formula & symmetry & system & theory & calculated minimum direct energy gap [eV] \\
\hline
triclinic Ge3In2O12Rb2Si & P1, No. 1 & at the lattice parameters of K2In2SiGe3O12 & HISS+SOC & 5.833 \\